Task: estimate the DFT-PBE result for In2GaAs3 (space group Cm, no. 8) (Cm-type ordering).
Answer: energy relative to the ordered Imm2 structure 5.959 meV/atom

Q: What does DFT-PBEsol give for Si2GeN4 (space group P21/m) (+1.2% biaxial strain in the (100) plane)?
A: The me* is 0.42 m_0.